## FrAuGa in Cmce
r2SCAN results
electrons per atom (filled shells, Au 5d): 9.7
band centre from the Fermi level (filled shells, Au 5d): -4.52 eV
electrons per atom (filled shells, Ga 4s): 1.4
band centre from the Fermi level (filled shells, Ga 4s): -6.35 eV
electrons per atom (filled shells, Ga 4p): 2.5
band centre from the Fermi level (filled shells, Ga 4p): -2.60 eV

## CsNiBr3 in P63/mmc
r2SCAN+U+rVV10 results
electrons per atom (filled shells, Cs 5p): 6.0
band centre from the valence band top (filled shells, Cs 5p): -6.67 eV
electrons per atom (filled shells, Ni 3d): 8.3
band centre from the valence band top (filled shells, Ni 3d): -3.27 eV
electrons per atom (filled shells, Br 4p): 5.6
band centre from the valence band top (filled shells, Br 4p): -1.50 eV

## NaPbScF6 in P-31c
r2SCAN results
electrons per atom (filled shells, F 2p): 5.6
band centre from the valence band top (filled shells, F 2p): -2.50 eV

## Ca2Ni4InAs3 in P-4m2
r2SCAN results
electrons per atom (filled shells, Ni 3d): 9.0
band centre from the Fermi level (filled shells, Ni 3d): -1.88 eV
electrons per atom (filled shells, In 5s): 1.3
band centre from the Fermi level (filled shells, In 5s): -6.13 eV
electrons per atom (filled shells, In 5p): 2.4
electrons per atom (filled shells, As 4s): 1.7

## Na2SnGe2O6(OH)2 in P-1
r2SCAN results
electrons per atom (filled shells, Ge 4p): 1.0
band centre from the valence band top (filled shells, Ge 4p): -3.88 eV
electrons per atom (filled shells, O 2p): 5.1
band centre from the valence band top (filled shells, O 2p): -2.08 eV
electrons per atom (filled shells, H 1s): 0.3
band centre from the valence band top (filled shells, H 1s): -4.82 eV

## MoSi2-type Hf2Cu in I4/mmm
r2SCAN results
electrons per atom (filled shells, Hf 5d): 3.1
band centre from the Fermi level (filled shells, Hf 5d): -1.87 eV
electrons per atom (filled shells, Cu 3d): 9.6
band centre from the Fermi level (filled shells, Cu 3d): -3.53 eV

## PtCrRhO6 in P-31c
r2SCAN results
electrons per atom (filled shells, Pt 5d): 7.5
band centre from the Fermi level (filled shells, Pt 5d): -4.75 eV
electrons per atom (filled shells, Cr 3d): 4.0
band centre from the Fermi level (filled shells, Cr 3d): -3.22 eV
electrons per atom (filled shells, Rh 4d): 7.0
band centre from the Fermi level (filled shells, Rh 4d): -3.49 eV

## VF4 in Pmna
r2SCAN+U+rVV10 results
electrons per atom (filled shells, V 3d): 2.7
band centre from the valence band top (filled shells, V 3d): -3.66 eV
electrons per atom (filled shells, F 2p): 5.5
band centre from the valence band top (filled shells, F 2p): -3.79 eV

## Hf6ZnAl in P4/mmm
r2SCAN results
electrons per atom (filled shells, Hf 5d): 3.2
band centre from the Fermi level (filled shells, Hf 5d): -1.66 eV
electrons per atom (filled shells, Zn 3d): 9.9
band centre from the Fermi level (filled shells, Zn 3d): -6.99 eV
electrons per atom (filled shells, Al 3p): 2.5
band centre from the Fermi level (filled shells, Al 3p): -2.55 eV

## C26H30N8NiS4 in P-1
r2SCAN+rVV10 results
electrons per atom (filled shells, Ni 3d): 8.7
band centre from the valence band top (filled shells, Ni 3d): -1.84 eV
electrons per atom (filled shells, C 2p): 2.6
band centre from the valence band top (filled shells, C 2p): -6.37 eV
electrons per atom (filled shells, N 2p): 3.1
band centre from the valence band top (filled shells, N 2p): -5.30 eV

## NbNiB in C2/m
r2SCAN results
electrons per atom (filled shells, Nb 4d): 4.2
band centre from the Fermi level (filled shells, Nb 4d): -2.85 eV
electrons per atom (filled shells, Ni 3d): 8.7
band centre from the Fermi level (filled shells, Ni 3d): -2.37 eV
electrons per atom (filled shells, B 2p): 2.6
band centre from the Fermi level (filled shells, B 2p): -3.90 eV

## HfTiNb in C2/m
r2SCAN results
electrons per atom (filled shells, Hf 5d): 3.0
band centre from the Fermi level (filled shells, Hf 5d): -1.52 eV
electrons per atom (filled shells, Ti 3d): 2.8
band centre from the Fermi level (filled shells, Ti 3d): -1.18 eV
electrons per atom (filled shells, Nb 4d): 4.4
band centre from the Fermi level (filled shells, Nb 4d): -1.59 eV